Calculated properties

[r2SCAN meta-GGA] Fe6Ga2B in P-62m: magnetic moment = 1.67 μB/atom
[HSE06 hybrid DFT] Sr4Zr3O10 in Pbca: magnetic moment = 0.00 μB/atom
[r2SCAN+U] Mn2O(PO4) in C2/c: magnetic moment = 0.00 μB/atom
[r2SCAN meta-GGA] Rh2ZrGa in I4/mmm: magnetic moment = 0.00 μB/atom
[r2SCAN meta-GGA] AcMg6Au4 in P-6m2: magnetic moment = 0.00 μB/atom
[r2SCAN meta-GGA] Fe3Ir5 in Cmmm: magnetic moment = 0.00 μB/atom
[r2SCAN meta-GGA] HfAu in P4/nmm: magnetic moment = 0.00 μB/atom
[HSE06 hybrid DFT] Ca3N2 in R-3c: magnetic moment = 0.00 μB/atom
[r2SCANh] AgAlO2 in Pna2_1: magnetic moment = 0.00 μB/atom
[r2SCAN meta-GGA] Pt15Sc16RhO56 in R-3m (remark: the magnetic order is undecided): magnetic moment = 0.01 μB/atom
[r2SCAN meta-GGA] Ta4NiAl in P4/mcc: magnetic moment = 0.00 μB/atom
[B3LYP] CaMg31Ge16 in I-43m: magnetic moment = 0.00 μB/atom
[r2SCAN+rVV10] CuCd4Se5 in I-4m2 (remark: the magnetic order is undecided): magnetic moment = 0.00 μB/atom
[vdW-DF-cx] Nb2PtTe6 in C2/m: magnetic moment = 0.00 μB/atom
[r2SCAN meta-GGA] YNbRu2 in P4/mmm: magnetic moment = 0.00 μB/atom
[r2SCAN meta-GGA] Ti5Mn4Cu in P4/mmm (remark: the magnetic order is undecided): magnetic moment = 0.00 μB/atom
[r2SCAN+rVV10] CsSrH3 in Pm-3m: magnetic moment = 0.00 μB/atom
[r2SCAN meta-GGA] Cu2Al2TeS3 in C2: magnetic moment = 0.00 μB/atom
[r2SCAN meta-GGA] Cs4K2CuSi2O8 in P42/mnm (remark: the magnetic order is undecided): magnetic moment = 0.06 μB/atom
[HSE06+D3] VW17Se36 in P-6m2: magnetic moment = 0.01 μB/atom
[r2SCAN meta-GGA] Hf2MoC3 in P-3m1: magnetic moment = 0.00 μB/atom
[r2SCAN+rVV10] In4GeSb4 in I4/m: magnetic moment = 0.00 μB/atom
[r2SCAN+U+rVV10] CuMn2O5 in C2/c: magnetic moment = 0.62 μB/atom
[r2SCAN meta-GGA] Ba2AuZn3 in Fmmm: magnetic moment = 0.00 μB/atom
[r2SCAN+rVV10] B2 TiCo: magnetic moment = 0.45 μB/atom
[HSE06+D3] AgZnInTe3 in Cm: magnetic moment = 0.00 μB/atom
[r2SCAN meta-GGA] CsCO2N5 in C2/c: magnetic moment = 0.00 μB/atom
[r2SCAN meta-GGA] PdGa6 in Cmcm: magnetic moment = 0.00 μB/atom
[r2SCAN+rVV10] NaGe3Te4 in Cmmm: magnetic moment = 0.00 μB/atom
[r2SCAN meta-GGA] Ca2Pd3Ga in R-3m: magnetic moment = 0.00 μB/atom
[r2SCAN+U] Na2MnCr2O6 in Cmcm (remark: the magnetic order is undecided): magnetic moment = 0.00 μB/atom
[r2SCAN+rVV10] CeZr6O14 in Pmm2: magnetic moment = 0.00 μB/atom